diamond cubic Si (Fd-3m), Al on Si's site next to interstitial C, charge -1, Cs symmetry, local vibrational mode: the 2nd highest of 3 / DFT-r2SCAN / harmonic wavenumber: 794 cm-1 / harmonic wavenumber (64-site cell, one k-point): 770 cm-1 / harmonic wavenumber (¹³C in place of ¹²C at the defect's C): 772 cm-1 / harmonic wavenumber (³⁰Si in place of ²⁸Si at a Si 1.75 Å from the defect's C): 789 cm-1